Calculated properties

compound  symmetry  theory  result
ThRu2  Fd-3m  r2SCAN with spin–orbit coupling  MCA constant -0.19 MJ/m³; MAE -0.043 meV per magnetic atom
ordered Hf0.75Ti0.25Fe  P4/mmm  r2SCAN with spin–orbit coupling  MCA constant 0.94 MJ/m³; MAE 0.35 meV per magnetic atom
MnNi2Rh  P4/mmm  r2SCAN with spin–orbit coupling  MCA constant 1.24 MJ/m³; MAE 0.12 meV per magnetic atom; magnetic anisotropy field HK 2.4 T; hardness parameter κ 0.97; theoretical maximum energy product 327 kJ/m³
IrCo3  Pmm2  r2SCAN with spin–orbit coupling  MCA constant 1.86 MJ/m³; MAE 0.18 meV per magnetic atom; magnetic anisotropy field HK 3.1 T
Sn4Co6La  P-6m2  r2SCAN with spin–orbit coupling  MCA constant 0.45 MJ/m³; MAE 0.091 meV per magnetic atom; magnetic anisotropy field HK 2.1 T; hardness parameter κ 1.39; theoretical maximum energy product 58 kJ/m³
Zr4Mn3Rh  Pmmm  r2SCAN with spin–orbit coupling  MCA constant 0.25 MJ/m³; MAE 0.076 meV per magnetic atom
Ga2MnY  Cmcm  r2SCAN with spin–orbit coupling  MCA constant 0.27 MJ/m³
Pt7Ni5  Pmm2  r2SCAN with spin–orbit coupling  MCA constant 1.27 MJ/m³; MAE 0.26 meV per magnetic atom; magnetic anisotropy field HK 6.5 T; hardness parameter κ 2.59; theoretical maximum energy product 47 kJ/m³
Ni12Mn3Ge  P4/mmm  r2SCAN with spin–orbit coupling  MCA constant 0.033 MJ/m³; MAE 0.0036 meV per magnetic atom
InZnCo2  Pmmm  r2SCAN with spin–orbit coupling  MCA constant 0.035 MJ/m³; MAE 0.0062 meV per magnetic atom
Li3SrMnN3  R-3  r2SCAN with spin–orbit coupling  MCA constant 0.094 MJ/m³; MAE 0.055 meV per magnetic atom
NH5FeBP2O9  P2_1/c  r2SCAN with spin–orbit coupling  MCA constant 0.019 MJ/m³; MAE 0.022 meV per magnetic atom
VOBr  Pmmn  r2SCAN with spin–orbit coupling  MCA constant 0.044 MJ/m³; MAE 0.015 meV per magnetic atom
RuFeLa  Imma  r2SCAN with spin–orbit coupling  MCA constant 0.027 MJ/m³; MAE 0.0094 meV per magnetic atom
Fe8Ti3Si  R3m  r2SCAN with spin–orbit coupling  MCA constant -0.074 MJ/m³
ScTaFeRu  F-43m  r2SCAN with spin–orbit coupling  MCA constant 0.083 MJ/m³; MAE 0.031 meV per magnetic atom
Co9ZrLa2  R-3m  r2SCAN with spin–orbit coupling  MCA constant 1.61 MJ/m³; MAE 0.20 meV per magnetic atom; magnetic anisotropy field HK 5.4 T; hardness parameter κ 1.90; theoretical maximum energy product 112 kJ/m³
Pt5RhV2  Pbam  r2SCAN with spin–orbit coupling  MCA constant 0.38 MJ/m³; MAE 0.14 meV per magnetic atom
GaPd5Mn  P4/mmm  r2SCAN with spin–orbit coupling  MCA constant -0.047 MJ/m³; MAE -0.032 meV per magnetic atom
Cs3PbMn2Br9  P-3m1  r2SCAN with spin–orbit coupling  MCA constant 0.0078 MJ/m³; MAE 0.012 meV per magnetic atom
Cu2RhNi2  C2/m  r2SCAN with spin–orbit coupling  MCA constant 0.94 MJ/m³; MAE 0.11 meV per magnetic atom; magnetic anisotropy field HK 5.8 T; hardness parameter κ 2.68; theoretical maximum energy product 33 kJ/m³
Ni9Ca2Sr  R-3m  r2SCAN with spin–orbit coupling  MCA constant 0.24 MJ/m³; MAE 0.029 meV per magnetic atom; magnetic anisotropy field HK 2.9 T; hardness parameter κ 2.68; theoretical maximum energy product 8 kJ/m³
MnFr3Br5  I4/mcm  r2SCAN with spin–orbit coupling  MCA constant -0.0017 MJ/m³; MAE -0.0038 meV per magnetic atom
ZnCr4C2As  P-6m2  r2SCAN with spin–orbit coupling  MCA constant -0.44 MJ/m³; MAE -0.067 meV per magnetic atom
InCo5  Cmmm  r2SCAN with spin–orbit coupling  MCA constant 0.50 MJ/m³; MAE 0.047 meV per magnetic atom; magnetic anisotropy field HK 0.86 T; hardness parameter κ 0.55; theoretical maximum energy product 416 kJ/m³
Sn2Pd9Fe  P4/mmm  r2SCAN with spin–orbit coupling  MCA constant -0.44 MJ/m³; MAE -0.51 meV per magnetic atom
Zn2CuNi4  Immm  r2SCAN with spin–orbit coupling  MCA constant 0.23 MJ/m³; MAE 0.058 meV per magnetic atom; magnetic anisotropy field HK 2.5 T; hardness parameter κ 2.29; theoretical maximum energy product 11 kJ/m³
MoCo2Ru  P4/mmm  r2SCAN with spin–orbit coupling  MCA constant 0.34 MJ/m³; MAE 0.053 meV per magnetic atom
RhNiCoTi  Pmmm  r2SCAN with spin–orbit coupling  MCA constant 0.56 MJ/m³; MAE 0.17 meV per magnetic atom; magnetic anisotropy field HK 3.6 T; hardness parameter κ 2.16; theoretical maximum energy product 30 kJ/m³
V2CrRbO7  P2/c  r2SCAN with spin–orbit coupling  MCA constant 0.033 MJ/m³; MAE 0.029 meV per magnetic atom
Fe6Pd12Cu  R-3  r2SCAN with spin–orbit coupling  MCA constant -0.23 MJ/m³; MAE -0.064 meV per magnetic atom
Mn9NbZr2  R-3m  r2SCAN with spin–orbit coupling  MCA constant 0.39 MJ/m³; MAE 0.051 meV per magnetic atom